First-principles data

compound; space group; system; method; remark; result
Ba2CaBiO6; R-3; -; DFT-PBEsol; -; electronic density of states near the Fermi level (within about 0.4 eV) 0.823 states/eV per atom
La8GeTe4S3; R-3m; -; BEEF-vdW; -; electronic density of states near the Fermi level (within about 0.4 eV) 0.584 states/eV per atom
Ba4Pd8As4Bi3Sb; Amm2; -; DFT-r2SCAN; -; "electronic density of states near the Fermi level (within about 0.4 eV) 0.411 states/eV per atom; mixing energy relative to BaPd2AsSb and BaPd2AsBi in the I4/mmm structure -0.146 meV per atom"
Ti3Si; Cmcm; Al substituting for Si, 1 in 8; DFT-r2SCAN; -; electronic density of states near the Fermi level (within about 0.4 eV) 0.891 states/eV per atom
NbRh2Pt; P4/mmm; -; r²SCAN+SOC; -; electronic density of states near the Fermi level (within about 0.4 eV) 0.560 states/eV per atom
MgZrPtAg; F-43m; tantalum-on-zirconium substitution, sublattice concentration 1/8; DFT-PBEsol; -; electronic density of states near the Fermi level (within about 0.4 eV) 0.609 states/eV per atom
CaPd7; Fm-3m; neutral palladium vacancy (next to 12 Pd), simulation box of 32 atoms; BEEF-vdW; -; electronic density of states near the Fermi level (within about 0.4 eV) 1.220 states/eV per atom
pyrochlore Mn2Sb2O7; -; neutral antisite antimony on the manganese sublattice, simulation box of 44 atoms; DFT-r2SCAN; not the ground state; "electronic density of states near the Fermi level (within about 0.4 eV) 0.050 states/eV per atom; spin polarization near the Fermi level -3.87 %; total spin moment m_s of the cell 34.97 μB; maximum local spin moment 4.608 μB"
Pt7Al; Fm-3m; Ga substituting for Al, 1 in 4; DFT-r2SCAN; -; electronic density of states near the Fermi level (within about 0.4 eV) 0.942 states/eV per atom
LaRhSi3; I4mm; -; DFT-PBEsol; -; electronic density of states near the Fermi level (within about 0.4 eV) 0.334 states/eV per atom
Mg9In2Sn; P4/mmm; silver-on-magnesium substitution (site 1 of 4), sublattice concentration 1/36; PBEsol+D3(BJ); -; electronic density of states near the Fermi level (within about 0.4 eV) 0.397 states/eV per atom
Zr2InN; P63/mmc; P substituting for N, 1 in 8; DFT-PBEsol; -; electronic density of states near the Fermi level (within about 0.4 eV) 0.410 states/eV per atom
Hf3TiCr2Ir2; I4mm; -; DFT-r2SCAN; doubtful; "electronic density of states near the Fermi level (within about 0.4 eV) 0.566 states/eV per atom; spin polarization near the Fermi level -61.89 %; G_Hill 78.26 GPa; aggregate Young's modulus Y (VRH) 203.6 GPa; maximum local spin moment 1.754 μB; mixing energy relative to Hf2CrIr and Ti2CrIr in the P4/mmm structure 12.70 meV per atom"
Cu4InSn2Bi; Pmm2; -; r²SCAN+SOC; -; electronic density of states near the Fermi level (within about 0.4 eV) 0.324 states/eV per atom
HfTaC2; R-3m; -; rSCAN; -; electronic density of states near the Fermi level (within about 0.4 eV) 0.257 states/eV per atom
Magnéli phase Ti5O9; -; -; DFT-HSE06; -; "electronic density of states near the Fermi level (within about 0.4 eV) 0.080 states/eV per atom; spin polarization near the Fermi level 79.11 %; maximum local spin moment 0.561 μB"
Zr3Ta2Ge3; P63/mcm; -; r²SCAN+D3(BJ)-ATM+SOC; -; electronic density of states near the Fermi level (within about 0.4 eV) 0.525 states/eV per atom
Ti16FeCo15; Fm-3m; -; r²SCAN+rVV10; -; "electronic density of states near the Fermi level (within about 0.4 eV) 0.599 states/eV per atom; spin polarization near the Fermi level 62.45 %; maximum local spin moment 1.428 μB"
Y3Ag3Si2Ge; P-62m; -; MS-B86bl; -; electronic density of states near the Fermi level (within about 0.4 eV) 0.185 states/eV per atom
VRuCoGa; F-43m; titanium-on-vanadium substitution, sublattice concentration 1/8; DFT-r2SCAN; -; "electronic density of states near the Fermi level (within about 0.4 eV) 0.513 states/eV per atom; spin polarization near the Fermi level 80.33 %; total spin moment m_s of the cell 7.051 μB; maximum local spin moment 1.189 μB"
RuRhPt2Al4; P4mm; neutral Pt vacancy (next to 8 Al, 5 Pt and 1 Ru), 32-atom cell; AM05; -; electronic density of states near the Fermi level (within about 0.4 eV) 0.317 states/eV per atom
Hf4CuSi; P4/mcc; neutral oxygen interstitial, simulation box of 24 atoms; DFT-HSE06; -; electronic density of states near the Fermi level (within about 0.4 eV) 0.644 states/eV per atom
Ir8Mg5CdSi2; Amm2; -; r²SCAN-L; -; electronic density of states near the Fermi level (within about 0.4 eV) 0.359 states/eV per atom
MgNi2AuN; P4/mmm; -; DFT-PBEsol; -; "electronic density of states near the Fermi level (within about 0.4 eV) 0.668 states/eV per atom; G_Hill 58.52 GPa; aggregate Young's modulus Y (VRH) 157.6 GPa; single-crystal elastic constant C11 282.8 GPa; single-crystal elastic constant C12 184.4 GPa; single-crystal elastic constant C13 94.98 GPa"
RuCo5Ni4; Pm; manganese-on-cobalt substitution (site 3 of 5), 20% Mn substitution; DFT-PBEsol; -; "electronic density of states near the Fermi level (within about 0.4 eV) 1.274 states/eV per atom; spin polarization near the Fermi level -2.61 %; total spin moment m_s of the cell 10.7 μB; maximum local spin moment 2.331 μB"
Heusler Rh2CuSn; Fm-3m; Pt substituting for Rh, 1 in 16; r²SCAN+SOC; -; electronic density of states near the Fermi level (within about 0.4 eV) 0.379 states/eV per atom
Zr10Ga3Sb3; P-62m; -; BLYP; -; electronic density of states near the Fermi level (within about 0.4 eV) 0.657 states/eV per atom
Ta2CrB2; P4/mbm; titanium-on-chromium substitution, sublattice concentration 1/6; DFT-r2SCAN; -; electronic density of states near the Fermi level (within about 0.4 eV) 0.288 states/eV per atom
ZrCuGe; Pnma; -; DFT-PBEsol; -; electronic density of states near the Fermi level (within about 0.4 eV) 0.442 states/eV per atom
ZrWCoSi2; I-4m2; neutral Co vacancy, 25-atom cell; DFT-r2SCAN; -; "electronic density of states near the Fermi level (within about 0.4 eV) 0.663 states/eV per atom; spin polarization near the Fermi level -17.27 %; total spin moment m_s of the cell 9.025 μB; maximum local spin moment 1.502 μB"
Ca2RhPdN; P4/mmm; neutral antisite palladium on the calcium sublattice, simulation box of 40 atoms; DFT-r2SCAN; -; electronic density of states near the Fermi level (within about 0.4 eV) 0.414 states/eV per atom
Sc2Se; P63/mmc; -; HSE12s; -; electronic density of states near the Fermi level (within about 0.4 eV) 1.096 states/eV per atom